DFT results

At the optB88-vdW on rev-vdW-DF2 geometries level, an ordered monolayer of the carboxylic acid C9H18O2 (R-COOH → RCOO* + ½ H2, R = octyl) on clean ZrN(100) surface (molecules packed at 3.82 per nm², 2 to a cell) (remark: not checked against measurements) shows a reaction energy per molecule (from the uncoated surface and the gas, negative if favourable) of -3.96 eV.